Calculated properties

r²SCAN predicts that CrSnO₂ (P6₃/mmc, hexagonal) (+1.5% biaxial strain in the (11-20) plane) (remark: without LO-TO splitting) has a top optical phonon of 570 cm⁻¹.

LDA predicts that ZrNbSn (I4/mmm) (+3% biaxial strain in the (110) plane) has a density of states within about 0.2 eV of the Fermi level of 0.590 states/eV per atom, an energy relative to the unstrained cell of 36.50 meV/atom and a mean in-plane stress, positive in tension of 8.901 GPa.

GGA-PBEsol predicts that HZO (Cmmm, orthorhombic) (at 3 GPa) has a volume of 12.4 Å³ per atom.

HSE gives Cu₂CdSiSeTe₃ (Cm, monoclinic) (-3% uniaxial strain along [100]) a lattice constant a of 8.291 Å, a lattice constant b of 8.609 Å, a lattice constant c of 7.197 Å, a density of 5.714 g/cm³, a mean distance to the nearest neighbour of 2.472 Å and a shortest distance from Se to its first shell of neighbours of 2.313 Å.

r²SCAN predicts that Ca3Hg2P4 (C2/m) has an energy of formation of -0.80 eV per atom.

HSE gives FrLuSe2 (R-3m) a calculated band gap of 2.69 eV.

LDA gives NiCuAs (F4̄3m, cubic) a volume of 13.4 Å³ per atom.

HSE gives SrSiO3 (Pm-3m) (+3% uniaxial strain along [110], other dimensions held) a calculated smallest direct gap of 4.712 eV.

HSE gives Sr₂PbSnO₆ (P2₁/c, monoclinic) (at 8 GPa) a lowest optical phonon at the zone centre (negative if imaginary) of 88.46 cm⁻¹.

vdW-DF2 gives Pb2NH (P-3m1) an energy of formation of 0.42 eV per atom.

GGA-PBEsol predicts that Sr₂ScSbO₆ (C2/m, monoclinic) has a volume of 13.0 Å³ per atom.

GGA-PBEsol gives rock-salt barium telluride (at 0.5 GPa) a calculated smallest direct gap of 1.753 eV.

HSE predicts that CsCl-type ruthenium monosilicide (+2.25% shear strain between [110] and [001]) has a density of states within about 0.2 eV of the Fermi level of 0.127 states/eV per atom, an energy relative to the unstrained cell of 1.691 meV/atom and a shear stress of 2.008 GPa.

PET-OMat-S (machine-learned potential) gives Pb₂Zn₂STe₃ (Pm, monoclinic) (remark: without LO-TO splitting) a top optical phonon of 245 cm⁻¹.

GGA-PBEsol predicts that ScInAl2N4 (C2/m) (+0.8% biaxial strain in the (100) plane) has a volume of 10.2 Å³ per atom.

r²SCAN predicts that NiZn8 (I4/mmm) (on the lattice of NiAg8) has a density of states within about 0.2 eV of the Fermi level of 0.409 states/eV per atom.